{"compound": "clean Ru(0001)", "system": "ordered monolayer of the thiol C11H24OS (R-SH → RS* + ½ H2, R = 11-hydroxyundecyl), 3.97 molecules per nm², 1 per cell", "method": "rev-vdW-DF2", "remark": "this kind of calculation missed its lab check", "monolayer thickness (from the uncoated surface's top atom to the molecules', not counting H) [Å]": 12.3}
{"compound": "clean Cu(111)", "system": "ordered monolayer of the amine C4H11N (R-NH2 → RNH2*, R = butyl), 5.21 molecules per nm², 2 per cell", "method": "rev-vdW-DF2", "remark": "this kind of calculation missed its lab check; not every molecule is bonded to the surface", "monolayer thickness (from the uncoated surface's top atom to the molecules', not counting H) [Å]": 7.2}
{"compound": "bare (-111)-oriented monoclinic HfO2 surface", "system": "ordered monolayer of the phosphonic acid C6H7O3P (R-PO(OH)2 → RPO3H* + H*, R = phenyl, H* on a surface anion), 4.58 molecules per nm², 2 per cell", "method": "rev-vdW-DF2", "remark": "this kind of calculation missed its lab check; a proton has passed between the heads, so the equation gives their average form", "monolayer thickness (from the uncoated surface's top atom to the molecules', not counting H) [Å]": 6.1}
{"compound": "bare monoclinic WO3(001)", "system": "ordered monolayer of the sulfonic acid C8H18O3S (R-SO3H → RSO3* + H*, R = octyl, H* on a surface anion), 1.84 molecules per nm², 1 per cell", "method": "rev-vdW-DF2", "remark": "this kind of calculation missed its lab check; protons moved, so the layer isn't quite the equation's product", "monolayer thickness (from the uncoated surface's top atom to the molecules', not counting H) [Å]": 5.1}
{"compound": "adsorbate-free Cu2O(111)", "system": "ordered monolayer of the thiol C12H23F3S (R-SH → RS* + H*, R = 12,12,12-trifluorododecyl, H* on a surface anion), 2.15 molecules per nm², 2 per cell", "method": "rev-vdW-DF2", "remark": "this kind of calculation missed its lab check; a non-stoichiometric surface may be more stable; includes a rearrangement of the surface", "monolayer thickness (from the uncoated surface's top atom to the molecules', not counting H) [Å]": 8.3}
{"compound": "bare anatase TiO2(101)", "system": "ordered monolayer of the carboxylic acid C12H24O2 (R-COOH → RCOO* + H*, R = undecyl, H* on a surface anion), 5.17 molecules per nm², 2 per cell", "method": "rev-vdW-DF2", "remark": "this kind of calculation missed its lab check", "monolayer thickness (from the uncoated surface's top atom to the molecules', not counting H) [Å]": 14.1}
{"compound": "bare Co(0001)", "system": "ordered monolayer of the carboxylic acid C9H18O2 (R-COOH → RCOO* + ½ H2, R = octyl), 5.44 molecules per nm², 2 per cell", "method": "rev-vdW-DF2", "remark": "this kind of calculation missed its lab check", "monolayer thickness (from the uncoated surface's top atom to the molecules', not counting H) [Å]": 12.1}
{"compound": "Al2O3(0001) (α phase, clean surface)", "system": "ordered monolayer of the phosphonic acid C4H11O3P (R-PO(OH)2 → RPO3H* + H*, R = butyl, H* on a surface anion), 5.11 molecules per nm², 1 per cell", "method": "rev-vdW-DF2", "remark": "this kind of calculation missed its lab check; protons moved, so the layer isn't quite the equation's product; includes a rearrangement of the surface", "monolayer thickness (from the uncoated surface's top atom to the molecules', not counting H) [Å]": 7.3}
{"compound": "clean Mo(110)", "system": "ordered monolayer of the sulfonic acid C8H18O3S (R-SO3H → RSO3* + ½ H2, R = octyl), 4.09 molecules per nm², 2 per cell", "method": "rev-vdW-DF2", "remark": "this kind of calculation missed its lab check", "monolayer thickness (from the uncoated surface's top atom to the molecules', not counting H) [Å]": 10.9}
{"compound": "clean W(110)", "system": "ordered monolayer of the phosphonic acid C6H6F9O3P (R-PO(OH)2 → RPO3H* + ½ H2, R = 1H,1H,2H,2H-perfluorohexyl), 2.83 molecules per nm², 1 per cell", "method": "rev-vdW-DF2", "remark": "this kind of calculation missed its lab check", "monolayer thickness (from the uncoated surface's top atom to the molecules', not counting H) [Å]": 9.4}
{"compound": "adsorbate-free TiN(100)", "system": "ordered monolayer of the carboxylic acid C13H10O2 (R-COOH → RCOO* + ½ H2, R = biphenyl-4-yl), 4.48 molecules per nm², 2 per cell", "method": "rev-vdW-DF2", "remark": "this kind of calculation missed its lab check", "monolayer thickness (from the uncoated surface's top atom to the molecules', not counting H) [Å]": 11.2}